[r2SCAN+rVV10] C₁₈H₁₂CuN₆S₄ [P-1]: mean Bader charge (Cu) = 0.66 e, mean Bader charge (C) = 0.31 e, mean Bader charge (N) = -1.31 e, mean Bader charge (H) = 0.19 e, mean Bader charge (S) = -0.16 e
[r²SCAN] La₃Ni₂Ga₄ [C2/m]: mean Bader charge (La) = 1.33 e, mean Bader charge (Ni) = -0.67 e, mean Bader charge (Ga) = -0.66 e
[HSE] BaHgBr₆ [P2/m]: theoretical band gap = 2.47 eV
[r²SCAN] TaRhB [Cmcm]: theoretical band gap with spin-orbit coupling = 0.00 eV
[r²SCAN] MnRhP₂ [Pmc2₁]: shear modulus = 88.7 GPa, Young's modulus = 211 GPa, Poisson ratio = 0.19, density = 6.81 g/cm³, hydrostatic bulk modulus = 114 GPa, universal anisotropy index = 0.16
[r2SCAN+rVV10] Cs3Ce2AgSe6 [C2/m]: formation energy = -1.52 eV per atom
[r2SCAN+rVV10] Th₂Se₃ (dithorium triselenide) [Pnma]: net spin moment (with spin-orbit coupling) = 0.25 μB per formula unit
[r²SCAN] Ti3Co2In3 [P-62m]: mean Bader charge (Ti) = 1.25 e, mean Bader charge (Co) = -1.19 e, mean Bader charge (In) = -0.45 e
[r2SCAN+rVV10] TeSO₅ [P-1]: hole density of states mass = 5.8 m_e, effective density of valence states at 300 K = 3.5e+20 per cm³, distance to the next valence band = 0.01 eV
[r²SCAN] Ti₄SnSb₂ [I-42d]: states at Fermi level with spin-orbit coupling = 0.46 per eV per atom
[r²SCAN] Ba₃Si₂ [P4₃2₁2]: theoretical band gap = 0.54 eV
[r²SCAN] La₂Ni₃Zn₂ [C2/m]: formation energy = -0.29 eV per atom